Calculations on C on O's site in a stack of monoclinic HfO2(001) between TaC(001) electrodes (1.3 Å from the outermost electrode layer at interface 1, site with 2 Hf + 1 Ta nearest neighbours, areal density 7.5×10¹³ cm⁻²) with LAK (remark: one site in one model; the defect moves or rebonds away from this site; another form of the defect shifts it differently; only its sign was checked against measurements) yield a shift of the electron barrier (positive if the effective work function rises) of 0.04 eV.